Simulation summary

Task: estimate the PBEsol result for cubic Ca₃SrF₈ (Pm3̄m).
Answer: lowest zone-centre optic mode frequency (negative when imaginary) 117.9 1/cm, average electronic part of the relative permittivity 2.307, long-wavelength index of refraction (isotropic average) 1.519 and signed birefringence (n_ε − n_ω) 0.000